DFT results

We ran DFT-PBE on the (110) surface of NbNO (I41md) (7.0 Å film) and found that its mean NN distance is 1.873 angstrom, its separation of the film's two opposite outermost atomic planes is 5.857 angstrom and its shortest interatomic distance d_min is 1.842 angstrom.

When a (10-10)-oriented surface of Cd1 Mg3 O6 Zn2 (P31m, trigonal) (10.0 Å thick) is calculated with DFT-r2SCAN, the mean NN distance is 1.944 angstrom, the separation of the film's two opposite outermost atomic planes is 8.733 angstrom and the shortest interatomic distance d_min is 1.856 angstrom.

We ran DFT-PBEsol on a (100) film of TiSi (about 7 Å thick, with Zr for the outermost Ti) and found that its mean NN distance is 2.656 angstrom, its out-of-plane distance between the outermost atoms is 5.771 angstrom and its substituent–host nearest-neighbor distance in the film is 2.724 angstrom.

When a (110)-oriented surface of Ca1 Li1 Mg2 (P4/mmm, tetragonal) (7.7 Å thick) is calculated with DFT-PBE, the mean NN distance is 3.043 angstrom, the separation of the film's two opposite outermost atomic planes is 5.453 angstrom and the shortest interatomic distance d_min is 2.834 angstrom.

We ran DFT-r2SCAN on the (010) surface of ThTi2O6 (C2/m) (5.7 Å film) and found that its mean NN distance is 1.891 angstrom, its separation of the film's two opposite outermost atomic planes is 4.646 angstrom and its shortest interatomic distance d_min is 1.734 angstrom.

We ran DFT (LDA) on a (11-20)-oriented surface of C3 Ge1 Si3 Sn1 (P3m1, trigonal) (8.3 Å thick) and found that its mean NN distance is 1.934 angstrom, its separation of the film's two opposite outermost atomic planes is 8.620 angstrom and its shortest interatomic distance d_min is 1.743 angstrom.

We ran DFT-r2SCAN on the (10-10) surface of wurtzite AlP (P63mc) (10.0 Å film) and found that its mean NN distance is 2.318 angstrom, its separation of the film's two opposite outermost atomic planes is 8.177 angstrom and its shortest interatomic distance d_min is 2.245 angstrom.

When a (110)-oriented surface of Mo1 Si4 Ti1 (F222, orthorhombic) (8.2 Å thick) is calculated with DFT-PBE, the mean NN distance is 2.495 angstrom, the separation of the film's two opposite outermost atomic planes is 7.345 angstrom and the shortest interatomic distance d_min is 2.429 angstrom.